Computed values

Q: What does r2SCAN+U+rVV10 give for VCrO₃ in R3c?
A: The enthalpy of formation is -2.45 eV per atom.

Q: What does revTPSS give for Ir₅Fe in Cmmm?
A: The enthalpy of formation is -0.03 eV per atom.

Q: What does r2SCAN give for Al₄Tb in Imma?
A: The enthalpy of formation is -0.37 eV per atom.

Task: estimate the r2SCAN result for C36 NbZn2 in P63/mmc.
Answer: enthalpy of formation -0.23 eV per atom

Task: estimate the r2SCANh result for PdCuAsSe₂ in Cmc2₁.
Answer: enthalpy of formation -0.33 eV per atom

Task: estimate the r2SCAN result for ZrSbSe in Pnma.
Answer: enthalpy of formation -0.92 eV per atom

Q: What does r2SCAN give for Ag₃Pd in I4/mmm?
A: The enthalpy of formation is -0.07 eV per atom.

Task: estimate the r2SCAN+U result for monoclinic yttrium nickelate.
Answer: enthalpy of formation -2.51 eV per atom